Formula  Symmetry  Case  Functional  Remark  Result
C  Fd-3m, cubic  H_i defect, charge 0, spin 1/2, about D3d symmetry, nucleus: C with 4 C at 1.52 to 1.55 Å, 2.29 Å from the atom with the most spin, mean of 6 alike  r²SCAN on HSE06 geometries  in a test radical the isotropic part was over 25% off the all-electron value  ¹³C isotropic hyperfine parameter a_iso 21.0 MHz; b(¹³C) (where A∥ = a + 2b) 1.74 MHz
low quartz (SiO2)  -  C_O-P_Si associate, charge 0, spin 1/2, about C1 symmetry, nucleus: C with 1 P at 1.64 Å and 1 Si at 1.77 Å, part of the defect and with the most spin  r²SCAN on HSE06 geometries  in a test radical the isotropic part was over 25% off the all-electron value  ¹³C isotropic hyperfine parameter a_iso 115 MHz; b(¹³C) (where A∥ = a + 2b) 66.9 MHz
4H-SiC  P6_3mc, hexagonal  B_Si defect, 4H polytype, charge 0, spin 1/2, on the hexagonal site of Si, about Cs symmetry, nucleus: C with 4 Si at 1.88 to 1.89 Å, 2.96 Å from the atom with the most spin  DD-PBE0 on HSE06 geometries  -  ¹³C isotropic hyperfine parameter a_iso 10.2 MHz; b(¹³C) (where A∥ = a + 2b) 4.54 MHz; spin density integrated over the atom's Voronoi cell 0.041 electrons
monoclinic HfO2  P21/c  C on O's site next to N on O's site, charge 0, spin 1/2, on the O site with 4 Hf at a mean 2.20 Å and the O site with 3 Hf at a mean 2.08 Å, about C1 symmetry, nucleus: C with 1 N at 1.46 Å and 3 Hf at 2.14 to 2.31 Å, part of the defect and with the most spin  r²SCAN on HSE06 geometries  this charge is never the stable one; in a test radical the isotropic part was over 25% off the all-electron value  ¹³C isotropic hyperfine parameter a_iso 110 MHz; b(¹³C) (where A∥ = a + 2b) 53.5 MHz
diamond cubic Si  Fd-3m  Au on Si's site next to interstitial C, charge 0, spin 3/2, about Cs symmetry, nucleus: C with 3 Si at 1.81 to 1.83 Å, part of the defect and with the most spin  PBEsol on HSE06 geometries  a state with opposed spins is lower; the ground state is unsure; not a gapped ground state in this method  ¹³C isotropic hyperfine parameter a_iso 11.5 MHz; b(¹³C) (where A∥ = a + 2b) 12.1 MHz; spin density integrated over the atom's Voronoi cell 0.441 electrons